First-principles data

SnS (tin monosulfide) in #44 (+2% [001] uniaxial strain, lateral dimensions fixed) was studied in rev-vdW-DF2 (remark: doubtful: the cell may not be fully relaxed), where its mean NN distance equals 2.897 Å, its shortest Sn–neighbor distance in the first coordination shell equals 2.897 Å and its longest Sn–X distance (X = first-shell neighbor) equals 2.952 Å.

Within r²SCAN, Nb5Mo in P4/mmm (+3.6% shear strain between [001] and [110]) is found to have a mean NN distance of 2.763 Å, a shortest Mo–neighbor distance in the first coordination shell of 2.741 Å and a longest Mo–X distance (X = first-shell neighbor) of 2.845 Å.

silver copper fluoride (AgCuF₆) in #149 (+3.6% shear, axes [11̄00] and [0001]) was studied in r²SCAN, where its mean NN distance equals 1.899 Å and its shortest Cu–neighbor distance in the first coordination shell equals 1.875 Å.

Within r²SCAN, barium cadmium oxide (BaCd₃O₄) in #65 (constrained to the BaSr₃O₄ lattice) is found to have a mean NN distance of 2.577 Å and a mean Cd-site bond distance (CN = 6) of 2.598 Å.

Within r²SCAN, TiTaRe4 in F-43m (on the lattice of TiTaCr4) is found to have a mean NN distance of 2.555 Å and a mean Re-site bond distance (CN = 6) of 2.419 Å.

Within r2SCAN+rVV10, SnSi₄C₃Ge₂ in #44 ((100)-plane biaxial strain: +1%, cell clamped out of plane) is found to have a mean NN distance of 2.032 Å, a shortest Si–neighbor distance in the first coordination shell of 1.807 Å and a longest Si–X distance (X = first-shell neighbor) of 1.918 Å.

Within r²SCAN, Rb3NiO2 in P42/mnm (+2.25% uniaxial strain along [110], other dimensions held) is found to have a mean NN distance of 2.313 Å, a shortest O–neighbor distance in the first coordination shell of 1.756 Å and a longest O–X distance (X = first-shell neighbor) of 1.766 Å.

KPtH3 in P63/mmc (on the lattice of KPdH3) was studied in PBEsol, where its mean NN distance equals 2.015 Å and its mean Pt-site bond distance (CN = 6) equals 1.806 Å.

A sheet of WPtSe2Te2 was studied in PBEsol, where its mean NN distance equals 2.537 Å, its vertical distance between the top and bottom atoms equals 3.515 Å, its lattice parameter a equals 3.492 Å, its unit-cell edge length b equals 6.477 Å and its mean W-site bond distance (CN = 8) equals 2.722 Å.

Within PBEsol, intermetallic Fe₃Sn₂ in #166 ((0001)-plane biaxial strain: +3%, cell clamped out of plane) is found to have a mean NN distance of 2.596 Å, a shortest Fe–neighbor distance in the first coordination shell of 2.523 Å and a longest Fe–X distance (X = first-shell neighbor) of 2.882 Å.

Ag2AlGaSe4 in I-4 (+1.6% biaxial strain in the (001) plane, other dimensions held) was studied in r²SCAN, where its mean NN distance equals 2.489 Å, its shortest Ga–neighbor distance in the first coordination shell equals 2.441 Å and its longest Ga–X distance (X = first-shell neighbor) equals 2.441 Å.

HfTeHI in R3m (+6.75% shear strain between [1-100] and [0001]) was studied in HSE06+D3, where its mean NN distance equals 2.516 Å, its shortest Hf–neighbor distance in the first coordination shell equals 2.145 Å and its longest Hf–X distance (X = first-shell neighbor) equals 2.149 Å.

Within r2SCAN+D3(BJ), HfZr3S8 in C2/m (+3.6% shear strain between [010] and [100]) is found to have a mean NN distance of 2.546 Å, a shortest Hf–neighbor distance in the first coordination shell of 2.535 Å and a longest Hf–X distance (X = first-shell neighbor) of 2.546 Å.

Within r²SCAN, H₃GaNF₃ in #39 ((010)-plane biaxial strain: +2.25%, cell clamped out of plane) is found to have a mean NN distance of 1.464 Å, a shortest F–neighbor distance in the first coordination shell of 1.853 Å and a longest F–X distance (X = first-shell neighbor) of 2.017 Å.

CoAg in R-3m (+1.6% biaxial strain in the (0001) plane, other dimensions held) was studied in PBEsol, where its mean NN distance equals 2.714 Å, its shortest Co–neighbor distance in the first coordination shell equals 2.714 Å and its longest Co–X distance (X = first-shell neighbor) equals 2.717 Å.

Within HSE06, Nb₂O₅ (niobium(V) oxide) in #12 (+2.25% shear, axes [100] and [010]) is found to have a mean NN distance of 1.843 Å, a shortest Nb–neighbor distance in the first coordination shell of 1.805 Å and a longest Nb–X distance (X = first-shell neighbor) of 2.121 Å.